DFT results

crystal, system, method, remark, result
Sb-site-doped InSb (F-43m) with 4.5×10²⁰ C atoms per cm³ (3.12% of that sublattice), "periodic doping, neutral charge state, lattice vectors held at pristine r2SCAN+rVV10 values, SOC off", r2SCAN, not checked against measurements; the doped cell's gap is inverted, EV − EF 0.180 eV; Fermi level position below the conduction band minimum 0.064 eV
2H-WS2 (P63/mmc) with V on 3.12% of the W sites (5.7×10²⁰ cm⁻³), "bulk layered crystal, periodic array of neutral dopants, at the undoped r2SCAN+rVV10 lattice, no spin-orbit coupling", r2SCAN on r2SCAN+rVV10 geometries, not checked against measurements, "distance of EF below the VB edge (undoped host, equal number of holes, jellium countercharge) 0.356 eV"